orthorhombic Ti$_{3}$TaNb$_{2}$Mn$_{3}$Ru$_{3}$ (No. 35) / r2SCAN+rVV10 / near-Fermi-level density of states (DOS, window half-width ≈ 0.4 eV) 0.287 states/eV per atom
trigonal In$_{7}$Pb$_{2}$ (No. 162) / PBEsol+SOC / near-Fermi-level density of states (DOS, window half-width ≈ 0.4 eV) 0.472 states/eV per atom
monoclinic Ni$_{6}$Au$_{3}$Zn$_{2}$Cu (No. 12) / hybrid DFT (HSE06) (remark: doubtful: the cell isn't fully relaxed) / near-Fermi-level density of states (DOS, window half-width ≈ 0.4 eV) 0.208 states/eV per atom / electron spin polarization in an energy window around E$_{F}$ 8.81 % / maximum spin magnetic moment on a single atom 0.945 μB
monoclinic SrZn$_{2}$Bi$_{2}$ (No. 12) / DFT (r2SCAN) / near-Fermi-level density of states (DOS, window half-width ≈ 0.4 eV) 0.073 states/eV per atom / maximum zone-centre vibrational frequency of the computational cell 155.1 1/cm